First-principles data

compound & space group & method & remark & mean Fermi velocity [10⁵ m/s] \\
\hline
Au3Cu & Pm-3m & r2SCAN & - & 9.584 \\
NbTiSi2 & Cmmm & vdW-DF-cx & doubtful & 4.313 \\